{"compound": "Au(001) bonded to TiSi2(001) (C54 structure)", "method": "r2SCAN+rVV10", "work of separation [J/m²]": 2.76, "work of adhesion (at most twice the metal's surface energy) [J/m²]": 2.76, "contact angle [degrees]": 11, "spacing [Å]": 2.19}
{"compound": "a-Si0.7Nb0.3O2.15 in contact with 4H-SiC", "method": "r2SCAN with hybrid band edges", "remark": "a learned potential made the glass", "hole barrier [eV]": 3.323}
{"compound": "P42/mnm FeF2(001) on top of R-3m MgAl2Se4(0001)", "method": "r2SCAN+rVV10", "work of separation [J/m²]": 0.45, "shortest distance across [Å]": 2.63, "interface dipole [eV]": 0.29}
{"compound": "P63/mmc Hf2S(0001) on P3121 Te(10-10)", "method": "r2SCAN+rVV10 with HSE06 band edges", "remark": "this method failed a lab check: a barrier's change between two metals on one substrate", "electron barrier [eV]": 0.51, "hole barrier [eV]": -0.10}
{"compound": "Fm-3m Rh2P(111) on Pnma YF3(101)", "method": "r2SCAN+rVV10", "shortest distance across [Å]": 2.32, "interface dipole [eV]": 0.44}
{"compound": "P-3m1 SrMg2Sb2(0001) on C2/m Gd3BiO3(100)", "method": "r2SCAN+rVV10 with HSE06 band edges", "remark": "4f levels left out", "valence offset (film less substrate) [eV]": -1.02, "conduction offset (film less substrate) [eV]": -0.35}
{"compound": "V on H-terminated diamond(110)", "method": "r2SCAN", "interface energy [J/m²]": 1.73}
{"compound": "F-43m CdS(110) on I-42d ZnSnP2(110)", "method": "r2SCAN+rVV10 with HSE06 band edges", "remark": "not checked against measurements", "valence offset (film less substrate) [eV]": -1.00, "conduction offset (film less substrate) [eV]": -0.61}
{"compound": "I-42d AgInTe2(110) on I-42d ZnSnSb2(110)", "method": "HSE06", "remark": "not checked against measurements", "valence offset (film less substrate) [eV]": -0.55, "conduction offset (film less substrate) [eV]": -0.11}
{"compound": "Na(110) bonded to SnO2(101) (rutile structure)", "method": "r2SCAN+rVV10", "remark": "this method failed its lab check", "work of separation [J/m²]": 2.21, "work of adhesion (at most twice the metal's surface energy) [J/m²]": 0.53, "contact angle [degrees]": 0}
{"compound": "P63mc CdSe(10-10) on P-3m1 Ge2Sb2Te5(0001)", "method": "r2SCAN+rVV10 with HSE06 band edges", "valence offset (film less substrate) [eV]": -0.90, "conduction offset (film less substrate) [eV]": 0.23}
{"compound": "MgTe/Hg0.4375Mg0.5625Te on CdTe(001)", "method": "HSE06+SOC", "electron barrier from the first layer into the second [eV]": -1.084, "hole barrier from the first layer into the second [eV]": -0.547, "computed first layer's gap [eV]": 2.935, "computed second layer's gap [eV]": 1.304}
{"compound": "P-3m1 La2O3(0001) on top of P42/m La2Pd2O5(100)", "method": "r2SCAN+rVV10", "work of separation [J/m²]": 1.08, "shortest distance across [Å]": 2.27, "interface dipole [eV]": 1.01}
{"compound": "Ir(001) bonded to HfO2(100) (polar orthorhombic hafnia structure)", "method": "r2SCAN+rVV10 with HSE06 band edges", "electron barrier [eV]": 2.62}
{"compound": "Fm-3m ThN(100) on P63mc BeO(10-10)", "method": "r2SCAN+rVV10", "shortest distance across [Å]": 1.72, "interface dipole [eV]": 0.12}
{"compound": "I4/mmm SnF4(001) on P21/c Ag2SiS3(001)", "method": "r2SCAN+rVV10", "work of separation [J/m²]": 0.18, "shortest distance across [Å]": 2.67, "interface dipole [eV]": 1.37}
{"compound": "P-6m2 NbN(10-10) on top of P6/mmm TaB2(10-11)", "method": "r2SCAN+rVV10", "work of separation [J/m²]": 2.47, "shortest distance across [Å]": 1.51, "contact potential [eV]": 0.87}
{"compound": "Pca21 CoAsS(120) with a R-3m PtCoO2(01-12) overlayer", "method": "r2SCAN+rVV10 with HSE06 band edges", "remark": "this method failed a lab check: a barrier's change between two metals on one substrate", "electron barrier [eV]": 0.83, "hole barrier [eV]": 0.95}
{"compound": "YLuO3–K0.5Na0.5NbO3 heterointerface grown on GdScO3(001)", "method": "a dielectric-dependent hybrid+SOC", "remark": "this method failed a lab check: barrier for electrons", "electron barrier from the first layer into the second [eV]": -3.657}
{"compound": "I4/mcm Ta5Si3(101) on top of Pna21 ZnGeN2(010)", "method": "r2SCAN+rVV10", "remark": "this method failed a lab check: work of separation", "work of separation [J/m²]": 2.98}
{"compound": "Ni(111) on LiNbO3(11−20) (lithium niobate structure)", "method": "r2SCAN+rVV10", "spacing [Å]": 1.38}
{"compound": "I-42d AgGaTe2(110) on F-43m GaSb(110)", "method": "r2SCAN+rVV10", "remark": "not checked against measurements", "valence offset (film less substrate) [eV]": -0.43, "conduction offset (film less substrate) [eV]": -0.10}
{"compound": "P-4m2 Ga2AsP(100) [zincblende (110)] with a Pm-3m ZrRu(110) overlayer", "method": "r2SCAN+rVV10 with HSE06 band edges", "remark": "this method failed a lab check: a barrier's change between two metals on one substrate", "electron barrier [eV]": 0.81, "hole barrier [eV]": 0.95}
{"compound": "Pca21 Bi2MoO6(110) on Pm-3m CsPbCl3(100)", "method": "r2SCAN+rVV10 with HSE06 band edges", "valence offset (film less substrate) [eV]": -1.58}